First-principles data

| compound | case | method | remark | result |
|---|---|---|---|---|
| amorphous SiO2 with 4.1 OH per nm² | Si atom (in a molecule with no bond to the surface; bonded to 3 O and C) of intact adsorbed Si(nPr)(OMe)3, coverage 0.69 per nm² | r²SCAN on r²SCAN+rVV10 geometries | one small patch, and a learned potential made the glass; the surface is metastable, as it has a lower form | Bader charge of Si (ground state) 3.08 e; Bader charge of Si (with the core hole, counting its charge) 2.89 e; adsorbate's gain of Bader electrons with the core hole (which overstates the charge transfer) 0.07 |
| clean β-Si3N4(0001) slab | surface Si atom (bonded to 3 N, and to C of the adsorbate; 0.3 Å below the adsorbate-free surface's top heavy atom; one of 2 alike) beside intact adsorbed pyridine, adsorbate coverage of 0.67 per nm² | r²SCAN on r²SCAN+rVV10 geometries | the surface is metastable, as it has a lower form | Bader charge of Si (ground state) 2.97 e; Bader charge of Si (with the core hole, counting its charge) 2.63 e; range of the initial-state Si 2p3/2 shifts over the like atoms (highest less lowest) 0.07 eV |
| bare Si(100), with buckled dimers (p(2×2)) | Si atom (in C4H13N2Si; bonded to H and 2 N, and to Si of the surface) of reacted SiH(NMe2)3 (split into C4H13N2Si (on Si) and C2H6N (on Si)), coverage 0.85 per nm² | r²SCAN on r²SCAN+rVV10 geometries | other products may be lower | Bader charge of Si (ground state) 1.85 e; Bader charge of Si (with the core hole, counting its charge) 1.35 e; adsorbate's gain of Bader electrons with the core hole (which overstates the charge transfer) 0.63 |